{"formula": "Co2 Sn1 Te1 Ti2", "sg": "I-42d", "xc": "DFT (r2SCAN)", "E_form [eV per atom]": -0.55}
{"formula": "As2 Ge16 Sb5 Te9 Zr16", "sg": "P2", "xc": "DFT (r2SCAN)", "E_form [eV per atom]": -0.79}
{"formula": "Pu2C3-type lanthanum sesquicarbide", "xc": "DFT (r2SCAN)", "E_form [eV per atom]": -0.30}
{"formula": "Ni5 O12 Ta3", "sg": "R-3", "xc": "r2SCAN+U", "E_form [eV per atom]": -2.14}